First-principles data

## amorphous SiO2 with 4.1 OH per nm², HfCl4 adsorbed on a full inhibitor layer of butanoic acid (bound by nPrCOOH + OH* → C4H7O2* + H2O; 3.4 per nm²), 1.45 nm² cell
ωB97M-V//r²SCAN+rVV10 results
remark: not checked against measurements; one patch of a glass that a learned potential made; the slab has a lower form
adsorption energy of the intact molecule, negative when bound: -1.79 eV

## amorphous InGaZnO4 (cooled at 3 K/ps), Ga atom (bonded to 4 O; 3.87 Å from the defect) (the lower in coupling of 2 such) at interstitial H (charge -1; as H on metal; nearest metals Zn at 1.8 Å, In at 1.9 Å, Zn at 2.5 Å, In at 3.4 Å and Zn at 3.5 Å)
LAK on r²SCAN geometries results
remark: such values missed their lab check; a learned potential made the glass; usually not the lowest form at this charge; includes a lasting rearrangement of the glass; the sign means little, as η is near 1
⁷¹Ga QCC (C_Q): -17.2 MHz

## cubic YSn3
RPBE results
remark: not checked against measurements
ballistic-limit conductance per cross-sectional area, current crossing the (001) plane: 0.797 ×10¹⁵ S/m²
ballistic-limit conductance per cross-sectional area, current crossing the (110) plane: 0.769 ×10¹⁵ S/m²
ballistic-limit conductance per cross-sectional area, current crossing the (111) plane: 0.766 ×10¹⁵ S/m²
direction-averaged specific Sharvin conductance: 0.781 ×10¹⁵ S/m²

## aqueous cleavage of the Si-O bond of Si(CH3)3-OSi(CH3)2(OSi(CH3)3) by OH⁻, 1 M etchant, 3 more waters treated explicitly, associative channel
ωB97M-V/C-PCM//B3LYP-D4 results
remark: this method missed its lab check
ΔG‡(25 °C, largest rise from reactants or any earlier minimum): 85.7 kJ/mol
log10(k_Eyring/s⁻¹) per bond at 25 °C with 1 mol/L etchant: -2.2

## an isolated pair of neutral Tc and I atoms, lowest electronic state found, spin-unrestricted
scalar-relativistic PBE0 results
remark: unlike r2SCAN's
difference between the numbers of majority- and minority-spin electrons at 1.6 Å: 4
difference between the numbers of majority- and minority-spin electrons at 2.4 Å: 4

## amorphous In-Ga-Zn oxide (In:Ga:Zn = 1:3:2), O atom (neighbours Ga at 1.82 Å (which has 4 O), Ga at 1.83 Å (4 O), Zn at 2.06 Å (4 O); 3.9 Å from the defect) at an O vacancy (charge 0; the missing O was bonded to 1 In, 1 Ga and 1 Zn; nearest metals Zn at 1.7 Å, In at 2.0 Å, Ga at 2.6 Å, Zn at 3.2 Å and Ga at 3.6 Å)
r²SCAN ΔSCF results
remark: not checked against measurements; a learned potential made the glass
O 1s binding energy relative to the average for oxygen in the defect-free film: -0.03 eV

## Al2 Cu1 (I4/mcm), S interstitial migration
r²SCAN+rVV10 on rescaled r²SCAN geometries results
remark: not checked against measurements
3D migration energy barrier Em without zero-point correction: 2.13 eV
ZPE-corrected 3D migration barrier (ZPE from r2SCAN): 2.11 eV

## SiH(NMe2)3 adsorbed on bare NiSi(010), in the setting Pnma, whose b is the shortest axis, non-dissociative adsorption, θ = 0.89 nm⁻²
rev-vdW-DF2 results
remark: not checked against measurements; may include a relaxation of the slab itself; the thin slab distorts; the surface is metastable, as it has a lower form; at best metastable, as a reacted form is lower in r2SCAN+rVV10
ΔE_ads (negative means binding): -1.61 eV

## LaF3 (0001), top La atom (originally bonded to 9 F) carrying 1 CO, surface area of 1.33 nm² per cell
r²SCAN+rVV10 results
q_Bader(La): 2.38 e
total ligand charge from Bader analysis: 0.02 e
outward atomic displacement of La: 0.02 Å
shortest bond length between the La atom and the surface: 2.39 Å
remaining surface coordination of the La atom, ligands excluded: 9

## ligand-exchange equilibrium [VO2F(OH)]⁻ + HF ⇌ [VO2F2]⁻ + H2O in water
ωB97M-V/C-PCM//B3LYP-D4 with no outer waters results
remark: not checked against measurements, and ωB97M-V/SMD's mean absolute error on binding constants is 8.1 log units
common logarithm of the reaction equilibrium constant at 25 °C: 6.7

## the gas-phase dissociative ionization e⁻ + GaCl2(PH3) → GaCl2⁺ + PH3 + 2 e⁻
ωB97M-V//ωB97X-D3(BJ) results
remark: not checked against measurements
thermochemical onset at 0 K: 8.53 eV

## a-Ta2O5 slab with 4.7 surface OH per nm², reaction Ru(EtCp)(dmpd) → Ru(EtCp)* + dmpd* (Ru(EtCp)(dmpd) = (2,4-dimethylpentadienyl)(ethylcyclopentadienyl)ruthenium), A = 1.27 nm² per cell
HSE06-D3(BJ)//r²SCAN+rVV10 results
remark: not checked against measurements; one patch of a glass that a learned potential made; the slab has a lower form
ΔE, separated reactants → adsorbed products: 1.13 eV

## aqueous Si-F bond breaking on post-halogen-etch Si (Si(SiH3)3-F cluster) with H3PO4 as the attacking species, 1 M etchant, 3 more waters treated explicitly, associative channel
ωB97M-V/C-PCM//B3LYP-D4 results
remark: this method missed its lab check; the change with temperature is unreliable
log10(k_Eyring/s⁻¹) per bond at 80 °C with 1 mol/L etchant: 1.5
log10(k_Eyring/s⁻¹) per bond at 160 °C with 1 mol/L etchant: 1.7

## adsorbed cyclo[C(CH(CH3)2)CHCH2C(CH3)CHCH] on the Ru(10-15) surface
optB88-vdW//rev-vdW-DF2 results
remark: the same calculation in rev-vdW-DF2 missed its lab check
E_form using CH4 gas and H2 gas as references: 5.61 eV

## amorphous SiBCN with 8% H (modelled as Si28B24N54C8H10), one Ar atom, at one cell's lowest site, centred 2.57 Å from the nearest atom of the undisturbed glass, closest contact Ar to H 2.59 Å, at rest
r²SCAN+rVV10 results
remark: the glass is a bond-switching model
net charge on the Ar atom by Bader partitioning: -0.02 e
maximum atomic displacement of the glass: 0.06 Å
energy cost of deforming the glass: 0.01 eV

## gaseous SiFCl2I, name: dichlorofluoroiodosilane
ωB97X-D3(BJ) results
net Hirshfeld charge on the Si atom: 0.37 e
net Hirshfeld charge on the F atom: -0.18 e
q_Hirshfeld per Cl atom: -0.08 e
net Hirshfeld charge on the I atom: -0.02 e